First-principles data

## Th4CuAg3As4O4 (space group #121)
PBEsol results
average DOS within approximately ±0.4 eV of the Fermi level: 0.042 states/eV per atom
mixing enthalpy with respect to P4/nmm ThCuAsO and P4/nmm ThAgAsO: 12.82 meV/atom

## YSiTe3 (space group #162), two-dimensional (2D) nanosheet, 1-layer
LDA+SOC results
harmonic mean of the directional hole effective masses: 0.210 m0

## Ag2SnTe3 (space group Fdd2), I substituting for Te (site 1 of 3), 1 in 12
TM results
calculated largest gap near E_F: 0.311 eV
calculated HOMO-LUMO gap: 0.000 eV
experiment: undoped Ag2SnTe3 (phase not stated): band gap = 0.08 eV (thermal gap, transport)

## Ti4Pd4Zn (space group #139), (001)-oriented surface, 7.6 Å thick layer
vdW-DF-cx results
work function φ: 3.7 eV

## Pb5SSe3Te (space group #107)
TPSS results
harmonic mean of the directional hole effective masses: 0.342 m0

## KGeCl3 (space group #11), In-on-Ge substitution, 1-in-6 replacement
r²SCAN+D3(BJ) results
remark: doubtful: it includes the strain energy of another functional's geometry
energy of substitution: 0.0 eV

## Pd2TeSe6 (space group #162), (0001)-oriented surface, 9.7 Å thick layer
PBEsol results
average DOS within approximately ±0.2 eV of the Fermi level: 0.393 states/eV per atom

## Pd2AgCuIn (space group #160), (11-20)-oriented surface, 4.3 Å thick layer
HSE06 results
average DOS within approximately ±0.2 eV of the Fermi level: 0.391 states/eV per atom